Simulation summary

We ran DFT (r2SCAN) on substitutional boron on the germanium site in α-quartz GeO₂ [P3₁21, No. 152] and found that its net atomic charge of B from Bader analysis, defect charge state +1 is 2.45 e and its net atomic charge of B from Bader analysis, defect charge state -1 is 2.46 e.